Calculated properties

1. monoclinic O₂Zr, point defect Tc_Zr, charge +1, spin 1, about C1 symmetry, nucleus: O with 1 Tc at 1.92 Å and 2 Zr at 2.16 to 2.23 Å, 1.92 Å from the atom with the most spin: r2SCAN on HSE06 geometries (remark: in a test radical the isotropic part was over 25% off the all-electron value) ¹⁷O Fermi contact term -7.61 MHz, electron–nuclear dipolar coupling constant T for ¹⁷O (A∥ = A_iso + 2T) -5.25 MHz
2. alpha-Al2O3 (space group R-3c), F on O's site next to N on O's site, charge -1, spin 1/2, about C1 symmetry, nucleus: O with 4 Al at 1.83 to 1.95 Å, 1.88 Å from the atom with the most spin: r2SCAN on HSE06 geometries (remark: this charge is never the stable one; in a test radical the isotropic part was over 25% off the all-electron value) ¹⁷O Fermi contact term -98.1 MHz, electron–nuclear dipolar coupling constant T for ¹⁷O (A∥ = A_iso + 2T) -5.54 MHz
3. m-HfO₂, Ti_Hf–Oᵢ center, charge -1, spin 1/2, about C1 symmetry, nucleus: O with 3 Hf at 2.05 to 2.10 Å, 4.43 Å from the atom with the most spin: PBEsol on HSE06 geometries (remark: this charge is never the stable one) ¹⁷O Fermi contact term -4.98 MHz, electron–nuclear dipolar coupling constant T for ¹⁷O (A∥ = A_iso + 2T) -4.50 MHz, Voronoi spin population of the atom 0.028 electrons
4. α-quartz SiO2 (space group P3221), Ag on Si's site, charge +1, spin 1, about C1 symmetry, nucleus: O with 2 Si at 1.60 to 1.62 Å, 2.54 Å from the atom with the most spin: PBEsol on HSE06 geometries (remark: a lower, rearranged state exists; may be spin-contaminated) ¹⁷O Fermi contact term -0.23 MHz, electron–nuclear dipolar coupling constant T for ¹⁷O (A∥ = A_iso + 2T) -6.26 MHz, nuclear quadrupole coupling constant of ¹⁷O -4.82 MHz, Voronoi spin population of the atom 0.080 electrons
5. rutile TiO2 (space group P42/mnm), Ru on Ti's site, charge -1, spin 1/2, about D2h symmetry, nucleus: O with 3 Ti at 1.93 to 2.01 Å, 4.08 Å from the atom with the most spin, mean of 8 alike: hybrid DFT (HSE06) ¹⁷O Fermi contact term -0.32 MHz, electron–nuclear dipolar coupling constant T for ¹⁷O (A∥ = A_iso + 2T) -0.34 MHz, nuclear quadrupole coupling constant of ¹⁷O 1.74 MHz, quadrupolar asymmetry parameter ηQ 0.85, Voronoi spin population of the atom 0.001 electrons, integrated p spin density inside the atomic PAW sphere 0.001 electrons
6. magnesium oxide (MgO), Ti_Mg–Hᵢ center, charge -1, spin 1, about C3v symmetry, nucleus: O with 6 Mg at 2.07 to 2.13 Å, 4.72 Å from the atom with the most spin, mean of 6 alike: hybrid DFT (HSE06) ¹⁷O Fermi contact term -0.28 MHz, electron–nuclear dipolar coupling constant T for ¹⁷O (A∥ = A_iso + 2T) -0.12 MHz, nuclear quadrupole coupling constant of ¹⁷O 0.62 MHz, quadrupolar asymmetry parameter ηQ 0.04, Voronoi spin population of the atom 0.001 electrons
7. hexagonal GeO₂, Al_Ge–F_O center, charge +1, spin 1/2, about C1 symmetry, nucleus: O with 1 Al at 1.68 Å and 1 Ge at 1.73 Å, 2.77 Å from the atom with the most spin: hybrid DFT (HSE06) (remark: HSE06, which gave the structure, may spread the hole too far) ¹⁷O Fermi contact term -3.33 MHz, electron–nuclear dipolar coupling constant T for ¹⁷O (A∥ = A_iso + 2T) -10.7 MHz, nuclear quadrupole coupling constant of ¹⁷O -5.57 MHz, quadrupolar asymmetry parameter ηQ 0.37, Voronoi spin population of the atom 0.062 electrons, PAW-sphere s spin population of the atom 0.001 electrons
8. HfO₄Si (space group #141), La_Hf–V_O center, charge -2, spin 1/2, about Cs symmetry, nucleus: O with 1 Si at 1.60 Å, 1 Hf at 2.06 Å and 1 La at 2.62 Å, 4.63 Å from the atom with the most spin: PBEsol on HSE06 geometries ¹⁷O Fermi contact term -6.93 MHz, electron–nuclear dipolar coupling constant T for ¹⁷O (A∥ = A_iso + 2T) -0.68 MHz, nuclear quadrupole coupling constant of ¹⁷O -3.23 MHz, Voronoi spin population of the atom 0.006 electrons